## diamond cubic Si, vacancy–Sb defect pair (VSi–SbSi), charge 0, spin 1/2, about Cs symmetry, nucleus: Sb with 3 Si at 2.57 to 2.59 Å, part of the defect, 3.58 Å from the atom with the most spin
PBEsol on HSE06 geometries results
remark: the ground state is unsure; the isotropic part lacks core polarization; in a test radical the isotropic part was over 25% off the all-electron value
isotropic part of the ¹²¹Sb hyperfine tensor: 354 MHz
b(¹²¹Sb) (hyperfine convention A∥ = a + 2b): -4.19 MHz